First-principles data

α-In2Se3-type monolayer GaInTe3 (Te-Ga-Te-In-Te, bottom to top), the polar form is the one with its fourfold metal below, in the reversed form with its fourfold metal above, on the polar form's lattice by HSE06 on r2SCAN+rVV10 geometries (remark: not checked against measurements; the reversed form is unstable) → total-energy difference E − E(polar) 342.70 meV per 5-atom cell, electrostatic potential step ΔV (upper minus lower vacuum) 0.838 V